r2SCAN meta-GGA predicts that W3Si4 (No. 139) has a ΔHf of -0.3 eV/atom. r2SCAN meta-GGA gives NaGdTi2O6 (Pmn21) (remark: without scattering by spins) an a-axis lattice thermal conductivity at 300 K (r2SCAN, phonon BTE) of 4.03 W/m-K, a κph(300 K) parallel to b from the Peierls–Boltzmann equation at the r²SCAN level of 2.99 W/m-K, a lattice contribution to the c-axis thermal conductivity at 300 K from Boltzmann transport theory at the r2SCAN level of 3.21 W/m-K, a r2SCAN-BTE orientationally averaged lattice thermal conductivity at 300 K in the isotopically pure limit of 3.43 W/m-K and a r2SCAN Boltzmann-transport lattice thermal conductivity κl along the best-conducting direction at 300 K of 4.03 W/m-K. HSE06 with spin-orbit coupling where it matters, over all directions predicts that defect chalcopyrite CdAl2Se4 (I-4) has an electron effective mass m* of 0.22 m₀. r2SCAN meta-GGA gives UEr4C4 (No. 87) (remark: 4f moments left out) a total magnetic moment per atom of 0.0 μB/atom. r2SCAN meta-GGA gives Ta2CaN4 (No. 63) a volume per atom of 12 Å^3/atom. Boltzmann equation in the hybrid HSE06 gives InZnAsSe (No. 31) (temperature: 300, grain: 20) an orientationally averaged κph at T = 300 K from the BTE with HSE06 force constants of 10.19 W/m-K, a HSE06-BTE phonon thermal conductivity at 300 K, minimised over all directions of 9.77 W/m-K, a κL,max/κL,min at 300 K (HSE06, BTE) of 1.07, a HSE06 mean relative line width of the phonon modes at 300 K from the Peierls-Boltzmann equation of 1.16 %, a relative coherence contribution to the lattice thermal conductivity at 300 K (BTE, HSE06) of 0.86 % and an isotropically averaged κph for 20 nm grains at 300 K at the HSE06 level of 2.36 W/m-K. ensemble Monte Carlo (on r²SCAN's valleys corrected by HSE06, with an input set by hand) gives GaLiS2 (No. 33) (bands: hse06, direction: fastest, kelvin: 300, field: 100, length: 50, height: 0.55) (remark: with an input chosen by hand) a peak electron drift velocity of 1.339 10⁷ cm/s, an applied field needed to bring electrons to 90% of their highest drift velocity of 140 kV/cm, an electric field at peak electron drift velocity of 210 kV/cm, an electron drift velocity reduction from E_peak to 2E_peak of 27 %, an electron drift velocity at 100 kV/cm of 1.04 10⁷ cm/s and a mean electron energy ⟨E⟩ (F = 100 kV/cm) of 0.072 eV. r2SCAN meta-GGA predicts that the (111) surface of Ga2In6PtO8 (No. 225) has a surface formation energy of 0.7 J/m2.